Calculated properties

| Compound | Case | Theory | Harmonic wavenumber [cm-1] |
|---|---|---|---|
| zircon-type ZrSiO4 | complex formed by a H interstitial defect and a missing O atom, charge -3, C1 symmetry, local vibrational mode: the 2nd highest of 3 | HSE06 at r2SCAN's lattice | 1225 |